We ran hybrid DFT (HSE06) on the Mn–H complex (Mn_{Ga}–Hᵢ) in GaN (charge +1, spin 2, about Cs symmetry, nucleus: Mn with 4 N at 1.89 to 2.43 Å, 1 H at 1.94 Å and 2 Ga at 2.72 Å, part of the defect and with the most spin) (remark: not checked against measurements) and found that its ⁵⁵Mn NQCC (eQV_zz/h) is -77.8 MHz and its quadrupole asymmetry parameter is 0.53.